Calculated properties

When the Zr–In complex (ZrHf–InHf) in monoclinic HfO₂ [P2₁/c, no. 14] (charge 0, spin 1/2, about C1 symmetry, nucleus: Hf with 7 O at 2.07 to 2.18 Å, 2.07 Å from the atom with the most spin) is calculated with DD-PBE0 on HSE06 geometries, the Voronoi spin population of the atom is -0.017 electrons. When the F–Mg complex (Fᵢ–Mg_Si) in 4H-SiC (4H polytype, charge +1, spin 1, on the quasi-cubic site of Si, about Cs symmetry, nucleus: Si with 4 C at 1.85 to 1.89 Å, 1.85 Å from the atom with the most spin, mean of 2 alike, the higher in isotropic coupling's size of 2 such) is calculated with PBEsol on HSE06 geometries, the Voronoi spin population of the atom is 0.006 electrons. When Cr replacing Zr (CrZr) in monoclinic ZrO₂ [P2₁/c, no. 14] (charge 0, spin 1, about C1 symmetry, nucleus: Zr with 7 O at 2.04 to 2.28 Å, 3.1 Å from the atom with the most spin) is calculated with HSE06, the Voronoi spin population of the atom is 0.004 electrons, the s contribution to the site's PAW-sphere spin magnetisation is 0.003 electrons, the p contribution to the site's PAW-sphere spin magnetisation is 0.001 electrons and the d contribution to the site's PAW-sphere spin magnetisation is 0.002 electrons. We ran HSE06 on interstitial vanadium neighboring a substitutional Au atom in diamond cubic Si (charge +1, spin 1/2, about C2v symmetry, nucleus: V with 9 Si at 2.43 to 2.77 Å and 1 Au at 2.75 Å, part of the defect and with the most spin) (remark: the ground state is unsure; may be spin-contaminated) and found that its Voronoi spin population of the atom is 2.245 electrons, its s contribution to the site's PAW-sphere spin magnetisation is 0.019 electrons, its p contribution to the site's PAW-sphere spin magnetisation is 0.021 electrons and its d contribution to the site's PAW-sphere spin magnetisation is 2.059 electrons. We ran r²SCAN on HSE06 geometries on the vacancy–Be complex (VC–BeC) in cubic diamond (C) (charge +1, spin 1/2, about Cs symmetry, nucleus: C with 4 C at 1.52 to 1.56 Å, 3.99 Å from the atom with the most spin, mean of 4 alike) (remark: may not be the lowest state of this charge) and found that its Voronoi spin population of the atom is 0.015 electrons. When Ni on Sn's site in rutile SnO2 [P42/mnm] (charge -2, spin 1, about D2h symmetry, nucleus: Sn with 6 O at 1.99 to 2.09 Å, 3.67 Å from the atom with the most spin, mean of 4 alike) is calculated with HSE06, the Voronoi spin population of the atom is 0.002 electrons, the s contribution to the site's PAW-sphere spin magnetisation is 0.001 electrons, the p contribution to the site's PAW-sphere spin magnetisation is 0.001 electrons and the d contribution to the site's PAW-sphere spin magnetisation is 0.001 electrons. When Si on Ga's site next to interstitial H in zinc-blende GaAs [F-43m] (charge +1, spin 1/2, about C3v symmetry, nucleus: Ga with 4 As at 2.44 to 2.46 Å, 5.88 Å from the atom with the most spin, mean of 3 alike) is calculated with DD-PBE0 on HSE06 geometries (remark: this charge is never the stable one), the Voronoi spin population of the atom is 0.013 electrons. When a substitutional Co atom (CoGe) in diamond-cubic Ge (at the measured lattice, charge 0, spin 1/2, about C3v symmetry, nucleus: Ge with 1 Co at 2.35 Å and 3 Ge at 2.45 Å, 2.35 Å from the atom with the most spin) is calculated with r²SCAN on HSE06 geometries (remark: may be spin-contaminated), the Voronoi spin population of the atom is 0.033 electrons. When Y replacing Si (YSi) in zinc blende Si₀.₅Ge₀.₅ [F-43m, no. 216] (an ordered alloy, charge 0, spin 1/2, about Cs symmetry, nucleus: Si with 4 Ge at 2.37 to 2.42 Å, 2.37 Å from the atom with the most spin, mean of 2 alike) is calculated with HSE06 (remark: sensitive to the k-mesh), the Voronoi spin population of the atom is 0.018 electrons, the s contribution to the site's PAW-sphere spin magnetisation is 0.002 electrons and the d contribution to the site's PAW-sphere spin magnetisation is 0.003 electrons. We ran HSE06 on Sc replacing La (ScLa) in hexagonal La₂O₃ (charge +1, spin 1/2, about Cs symmetry, nucleus: La with 7 O at 2.34 to 2.80 Å, 2.8 Å from the atom with the most spin, mean of 2 alike) and found that its Voronoi spin population of the atom is -0.005 electrons, its p contribution to the site's PAW-sphere spin magnetisation is -0.001 electrons and its d contribution to the site's PAW-sphere spin magnetisation is -0.002 electrons. When S on O's site next to Zr on Si's site in α-quartz SiO2 [P3221] (charge +3, spin 1/2, about C1 symmetry, nucleus: S with 1 O at 1.58 Å and 1 Si at 2.34 Å, part of the defect and with the most spin) is calculated with DD-PBE0 on HSE06 geometries, the Voronoi spin population of the atom is 0.749 electrons. When the H–Y complex (Hᵢ–Y_Zr) in zircon-type ZrSiO₄ (charge -1, spin 1/2, about C1 symmetry, nucleus: Y with 8 O at 2.22 to 2.50 Å, part of the defect, 3.74 Å from the atom with the most spin) is calculated with DD-PBE0 on HSE06 geometries (remark: this charge is never the stable one), the Voronoi spin population of the atom is 0.000 electrons. We ran DD-PBE0 on HSE06 geometries on the Ca–C complex (CaAl–CN) in w-AlN (charge +1, spin 1/2, about Cs symmetry, nucleus: Ca with 3 N at 2.17 to 2.23 Å and 1 C at 2.31 Å, part of the defect, 2.23 Å from the atom with the most spin) (remark: this charge is never the stable one) and found that its Voronoi spin population of the atom is 0.048 electrons. We ran PBEsol on HSE06 geometries on F on O's site next to Y on Hf's site in HfZrO4 [Pc] (polar orthorhombic phase, Hf and Zr in alternate (001) planes, charge -1, spin 1/2, on the O site with 1 Hf and 2 Zr at a mean 2.11 Å, about C1 symmetry, nucleus: Hf with 7 O at 2.06 to 2.23 Å, 3.39 Å from the atom with the most spin) (remark: this charge is never the stable one) and found that its Voronoi spin population of the atom is 0.023 electrons. When F on O's site next to interstitial H in theta-Al2O3 [C2/m] (charge +1, spin 1/2, on the O site with 3 Al at a mean 1.83 Å, about C1 symmetry, nucleus: F with 3 Al at 1.86 to 2.13 Å, part of the defect, 2.19 Å from the atom with the most spin) is calculated with PBEsol on HSE06 geometries (remark: this charge is never the stable one), the Voronoi spin population of the atom is 0.032 electrons.